Simulation summary

tetragonal Sr2Pd3InSn4 in P-4m2, neutral point defect In_i, 30-atom simulation cell, with respect to the elemental phases | HSE (remark: doubtful: it includes the strain energy of another functional's geometry) | formation energy E_f: 0.7 eV
rhombohedral Ti5Ga2C3 in R-3m, neutral point defect V_Ti (site 1 of 3), 40-atom simulation cell, with respect to the elemental phases | MACE-MPA-0 (machine-learned potential) | formation energy E_f: 6.4 eV